CuBiCl4 (R-3m) / PBE / ΔH_f -0.6 eV atom⁻¹
orthorhombic FeVRbO6 (Imma, #74) / LDA / volume 12 Å³ per atom
Ag2InAlSe4 (Fmm2) / MACE-MPA-0 (machine-learned potential) / configurational energy (I-4 ordering taken as zero) 24.97 meV atom⁻¹
trigonal SnSi4C5 (P3m1, #156), +4.5% [11-20] uniaxial strain, lateral dimensions fixed / rSCAN / effective mass of electrons 0.45 m_0
orthorhombic VNb (Cmmm, #65) / r2SCAN / mean density of states in a window of roughly ±0.2 eV centred on E_F 1.513 states/eV per atom / average electron speed at the Fermi level 4.163 10⁵ m/s
AgI, nanosheet / PBEsol / ionization energy 5.6 eV
tetragonal RuCoSi2 (P4mm, #99), at a pressure of 3 GPa / PBE / lattice parameter a 3.065 angstrom / unit cell dimension c 5.188 angstrom / density 7.364 g/cc / mean nearest-neighbour distance 2.327 angstrom / shortest Ru–neighbor distance in the first coordination shell 2.409 angstrom / longest Ru bond length in the first coordination shell 3.065 angstrom
InAlPSb (R3m) / PBE (remark: doubtful: it includes the strain energy of another functional's geometry) / ΔH_f -0.1 eV atom⁻¹
HfTi3Si2Ge2 (Pm), at 4.5 GPa / MACE-MPA-0 (machine-learned potential) / volume 16 Å³ per atom
Mn2O3 (R-3c), spins alternating (10-10) planes / PBEsol / net magnetic moment μ 0.0 μB per atom
monoclinic W7Ta (C2/m, #12) / PET-MAD-S 1.6 (machine-learned potential) / volume 16 Å³ per atom
rock-salt MgS (Fm-3m), +3% biaxial strain in the (001) plane / PBE / ε_s 23 [experiment: unstrained MgS (rock salt, Fm-3m): static permittivity = 11]